- Rb₃LaY₂Te₆ (space group No. 12): r²SCAN+rVV10 rubidium 4p occupation number per atom 6.0, occupied Rb 4p band centre relative to the VBM -11.01 eV, lanthanum 5d occupation number per atom 1.8, lanthanum 4f occupation number per atom 0.2, occupied La 4f band centre relative to the VBM -0.88 eV, yttrium 4d occupation number per atom 1.8
- EuYRh2B2N2 (space group P4mm): r2SCAN meta-GGA real part ε1 of the complex permittivity for 633 nm light 4.5, ε2 at 633 nm 11
- CuBe2GaSe4 (space group I-42m): r2SCAN meta-GGA occupied Se 4p band centre relative to the VBM -3.66 eV
- LiTlNbCl₆ (space group No. 163): r²SCAN+rVV10 calculated bandgap 0.34 eV
- SrAg2In (space group Pnma): r2SCAN meta-GGA worst-axis resistivity scaling figure of merit ρ0 × λ 51.5 ×10⁻¹⁶ Ω m²
- La₂Cu₂Sn (space group No. 65): r2SCAN meta-GGA worst-axis resistivity scaling figure of merit ρ0 × λ 23.7 ×10⁻¹⁶ Ω m²
- K₃Bi₃SnO₈ (space group No. 166): r²SCAN shifted to the HSE06 gap with spin–orbit coupling calculated offset of the absorption onset above the band gap 1.02 eV, E_onset (direct absorption, α = 10/μm) 3.42 eV, α_dir(589 nm) 0.00 per μm, limiting efficiency of a 0.5-micrometre-thick solar cell based on the direct absorption spectrum 4.1 %
- Zr2RhZn (space group Amm2): r2SCAN meta-GGA Rh–Zn nearest-neighbor distance 2.71 angstrom, Zr–Rh nearest-neighbor distance 2.74 angstrom
- Ba₁₀CuZn₄W₅O₃₀ (space group No. 2): r²SCAN+U zz component of the Cu electric-field-gradient tensor in its principal axis system 22.3 ×10²¹ V/m², asymmetry parameter η of the Cu EFG tensor 0.92, Cu quadrupolar coupling magnitude 118 MHz, highest nuclear quadrupole resonance frequency of copper 67.1 MHz
- NaYI4 (space group P2/m): r²SCAN+rVV10 shifted to the HSE06 gap E_onset (direct absorption, α = 1/μm) 3.39 eV, calculated offset of the absorption onset above the band gap 0.15 eV, E_onset (direct absorption, α = 10/μm) 4.37 eV, α_dir(589 nm) 0.00 per μm, limiting efficiency of a 0.5-micrometre-thick solar cell based on the direct absorption spectrum 1.6 %
- MnNiAs6 (space group C2/m): r2SCAN meta-GGA Ni–As nearest-neighbor distance 2.39 angstrom, Mn–As nearest-neighbor distance 2.43 angstrom
- CaYPtSi₃ (space group No. 44): r2SCAN meta-GGA dNN(Si–Si) 2.33 angstrom, Pt–Si nearest-neighbor distance 2.37 angstrom, Y–Si nearest-neighbor distance 3.07 angstrom, Ca–Si nearest-neighbor distance 3.08 angstrom
- Cu₂In₂Hf₃Se₈ (space group No. 12): r2SCAN meta-GGA electron density-of-states effective mass 0.92 m_0, conduction-band effective DOS at 300 K 2.2e+19 per cm³, energy separation to the next conduction band 0.10 eV, hole eff. mass 0.69 m_0, hole DOS mass mdh 1.8 m_0, hole effective density of states (Nv) at 300 K 6.2e+19 per cm³
- K₂Pr₄O₂Cl₉ (space group No. 11): r²SCAN+rVV10 enthalpy of formation -2.81 eV atom⁻¹
- Rb₂PuSi₃O₉ (space group No. 176): r2SCAN meta-GGA Si–O nearest-neighbor distance 1.61 angstrom, Pu–O nearest-neighbor distance 2.23 angstrom, Rb–O nearest-neighbor distance 2.95 angstrom
- EuAu₂Al₂ (space group No. 129): r2SCAN meta-GGA unsigned on-site spin magnetic moment (Eu, w/ SOC) 6.77 Bohr magnetons